Within rev-vdW-DF2, the fragmentation of adsorbed CH3C(CH3)NCHCH into CH3CCH3 and CHCHN adspecies on Al-terminated NiAl(100) is found to have a d_TS(N-C), breaking bond of 2.25 Å, an absolute value of the transition-state imaginary frequency, frozen slab of 282 cm-1, a q_ads(TS), net Bader charge of -2.79 e and a zero-point energy correction to the forward activation energy of -0.13 eV.